Computed values

[r²SCAN+D4] silicon dicarbodiimide (Pn-3m): V_zz(N) = 4.27 10²¹ V/m², asymmetry parameter of the electric field gradient at the nitrogen site = 0.00, highest nuclear quadrupole resonance frequency of nitrogen-14 = 1.583 MHz
[r2SCAN] Ga₃Ni₂Li (P-3m1): formation enthalpy = -0.36 eV atom⁻¹
[r2SCAN] KNa2HS2 (P63mc): crystallographic density D_x = 1.79 g/cm^3, ΔE vs. competing phases = 47 meV per atom, atomization energy per atom = 2.92 eV atom⁻¹
[r²SCAN+rVV10] InZnN (P4/nmm): α_sol (flat surface) = 44 %, LSPR quality factor −ε′/ε″ (λ = 633 nm) = 0.17, reflectance at 633 nm = 52 %
[r²SCAN with spin-orbit coupling, by independent particles and with the shift to HSE06's gap, where absorption reaches 1 per μm] LuWSe2Br3 (P3), gap: HSE06, wavelength: 589, thickness: 500: photon energy at which the absorption coefficient reaches 1 μm⁻¹ with spin-orbit coupling = 1.58 eV
[r²SCAN+D4, averaged at 300 K] bismuth sulfoiodide (P3m1): mean hole effective mass m_h* = 1.07 mₑ
[r²SCAN, of the electrons alone, at long wavelengths] Ca₄Ge₃Si₂O₁₄ (P321): index of refraction = 1.756, n_max − n_min = 0.003
[r2SCAN] CaSiF6 (R-3): formation enthalpy = -3.78 eV atom⁻¹ [expt.: CaSiF6 (tetragonal): formation enthalpy -2824 kJ/mol (298.15 K)]